Calculated properties

Formula, Space group, System, Method, Remark, Isotropic ¹¹⁹Sn hyperfine coupling a [MHz], Axial ¹¹⁹Sn hyperfine coupling b (A∥ = a + 2b) [MHz]
rutile SnO2, "P42/mnm, no. 136", "zinc incorporated on the tin sublattice, charge -1, spin 1/2, about Cs symmetry, nucleus: Sn with 6 O at 2.01 to 2.08 Å, 4.69 Å from the atom with the most spin", hybrid DFT (HSE06), the isotropic part lacks core polarization, 16.0, 0.36